Calculated properties

formula & case & theory & remark & result \\
\hline
SiO2 (amorphous, dried, strained and exposed Si, free OH: 1.4/nm²) & C atom (bonded to 3 H and N; one of 10 alike) of intact adsorbed Ta(NMe2)5, coverage 0.69 per nm² & PBEsol ΔSCF on r2SCAN+rVV10 geometries & not checked against measurements; one small patch, and a learned potential made the glass; the surface is metastable, as it has a lower form; at best metastable, as a reacted form is lower & ΔE_B(C 1s) relative to C bonded to 3 H and N in the free Ta(NMe2)5 molecule 0.99 eV \\
clean (001) face of HfO2 in the monoclinic phase & surface Hf atom (bonded to 6 O; 0.8 Å below the adsorbate-free surface's top heavy atom) beside intact adsorbed AlMe2Cl, coverage 0.95 per nm² & HSE06 ΔSCF on r2SCAN+rVV10 geometries & its lab check passed, but had no case like this; the surface is metastable, as it has a lower form; a bond of the surface opens; less sure for a transition metal in a compound & XPS chemical shift of Hf 4f7/2 from the substrate component 0.01 eV \\